Calculated properties

* atomic H adsorbed on Al/Ni-terminated NiAl(110) precovered with 2.4 (Cp) per nm², periodic surface cell of 1.64 square nanometres: RPBE//rev-vdW-DF2 (remark: the same calculation in rev-vdW-DF2 missed its lab check on clean surfaces; the search may have missed a lower arrangement of the layer; the clean surface's cell may differ in width) ΔΔE_ads vs. clean surface (positive = weaker binding) 0.03 eV